With EAM (force field), we obtain for Co4PtNi4 (I4/mmm) a Voigt–Reuss–Hill shear modulus of 68.03 GPa, an E_Hill of 181.8 GPa, a c11 of 301.8 GPa, a c12 of 94.94 GPa, a c13 of 161.5 GPa and a c33 of 229.2 GPa.
With HSE06, we obtain for MnFe2Si3 (Cmmm) (remark: doubtful) a Voigt–Reuss–Hill shear modulus of 81.82 GPa, an E_Hill of 185.9 GPa, a Hill-averaged Poisson ratio of 0.136, a polycrystalline longitudinal sound velocity of 6.241 km/s, a transverse acoustic velocity v_T in polycrystalline form of 4.051 km/s and a Debye characteristic temperature from elastic data of 549.8 K.
Calculations on FeNi3Ag (Cmcm) with PET-OMat-S (machine-learned potential) yield a Voigt–Reuss–Hill shear modulus of 65.16 GPa, an E_Hill of 170.5 GPa, a Hill-averaged Poisson ratio of 0.308, a polycrystalline longitudinal sound velocity of 5.069 km/s, a transverse acoustic velocity v_T in polycrystalline form of 2.668 km/s and a Debye characteristic temperature from elastic data of 384.5 K.
Calculations on BeSiP2 (Amm2) with r²SCAN yield a Voigt–Reuss–Hill shear modulus of 72.87 GPa, an E_Hill of 174.3 GPa, a Hill-averaged Poisson ratio of 0.196, a polycrystalline longitudinal sound velocity of 8.850 km/s and a transverse acoustic velocity v_T in polycrystalline form of 5.441 km/s.
With PET-MAD-S 1.6 (machine-learned potential), we obtain for Ga4AsBi3 (P-43m) a Voigt–Reuss–Hill shear modulus of 26.77 GPa, an E_Hill of 67.38 GPa, a c11 of 70.62 GPa, a c12 of 34.46 GPa, a c44 of 34.82 GPa and a Hill-averaged Poisson ratio of 0.259.
With PBEsol, we obtain for RbMnBiCl6 (P312) a Voigt–Reuss–Hill shear modulus of 5.69 GPa, an E_Hill of 15.13 GPa, a c11 of 31.61 GPa, a c12 of 18.48 GPa, a c13 of 10.81 GPa and a c33 of 12.67 GPa.
Calculations on Ba3Ag2P4 (C2/m) with PET-MAD-S 1.6 (machine-learned potential) yield a Voigt–Reuss–Hill shear modulus of 26.52 GPa, an E_Hill of 68.29 GPa, a Hill-averaged Poisson ratio of 0.287, a polycrystalline longitudinal sound velocity of 4.047 km/s, a transverse acoustic velocity v_T in polycrystalline form of 2.210 km/s and a Debye characteristic temperature from elastic data of 249.2 K.
Calculations on NbCu3 (I4/mmm) with MACE-MPA-0 (machine-learned potential) yield a Voigt–Reuss–Hill shear modulus of 44.38 GPa, an E_Hill of 122.8 GPa and a Hill-averaged Poisson ratio of 0.383.
With MACE-MPA-0 (machine-learned potential), we obtain for Pt3ZrO (Pm-3m) (on the lattice of Ti3ZrO) a Voigt–Reuss–Hill shear modulus of 33.22 GPa, an E_Hill of 94.99 GPa, a c11 of 310.2 GPa, a c12 of 183.0 GPa, a c44 of 20.82 GPa and a Hill-averaged Poisson ratio of 0.430.
Calculations on CdGa2S2Se2 (P1) (same cell size and shape as MnGa2S2Se2) with PET-OMat-S (machine-learned potential) yield a Voigt–Reuss–Hill shear modulus of 21.31 GPa, an E_Hill of 54.84 GPa, a Hill-averaged Poisson ratio of 0.287, a polycrystalline longitudinal sound velocity of 3.903 km/s, a transverse acoustic velocity v_T in polycrystalline form of 2.135 km/s and a Debye characteristic temperature from elastic data of 245.5 K.
Calculations on rock salt InSe (under an applied pressure of 1.5 GPa) with PET-MAD-S 1.6 (machine-learned potential) yield a Voigt–Reuss–Hill shear modulus of 22.81 GPa, an E_Hill of 60.59 GPa, a c11 of 101.2 GPa, a c12 of 37.55 GPa, a c44 of 18.21 GPa and a Hill-averaged Poisson ratio of 0.328.
With SevenNet-l3i5 (machine-learned potential), we obtain for TaNb2Si3Ge3 (C2) a Voigt–Reuss–Hill shear modulus of 79.07 GPa, an E_Hill of 201.3 GPa, a Hill-averaged Poisson ratio of 0.273, a polycrystalline longitudinal sound velocity of 5.663 km/s, a transverse acoustic velocity v_T in polycrystalline form of 3.164 km/s and a Debye characteristic temperature from elastic data of 419.5 K.